Simulation summary

[r²SCAN+rVV10 on rev-vdW-DF2 geometries] pristine W(110), ordered monolayer of the alkyne C14H26 (R-C≡CH → RCC* + ½ H2, R = dodecyl), 3.54 molecules per nm², 1 per cell (remark: not checked against measurements): reaction energy per molecule (from the uncoated surface and the gas, negative if favourable) = -5.17 eV, work function of the uncoated surface = 5.02 eV
[DD-r²SCAN] zincblende Si0.5Ge0.5 in F-43m, Mn substitutional on Si, an ordered alloy, in its lowest form at each charge (remark: not checked against measurements): lowest principal value of the elastic dipole (positive if it expands the crystal) (charge -1, Fermi level at the valence band top) = -1.3 eV, middle principal value of the elastic dipole (positive if it expands the crystal) (charge -1, Fermi level at the valence band top) = 5.4 eV, highest principal value of the elastic dipole (positive if it expands the crystal) (charge -1, Fermi level at the valence band top) = 5.4 eV